Ca<sub>8</sub>Sb<sub>5</sub>S in No. 82; r2SCAN+rVV10; average Bader charge of Ca 1.39 e; average Bader charge of Sb -1.91 e; average Bader charge of S -1.59 e
Ti<sub>3</sub>NbB<sub>4</sub> in No. 38; DFT-r2SCAN; average Bader charge of Ti 1.36 e; average Bader charge of Nb 0.91 e; average Bader charge of B -1.25 e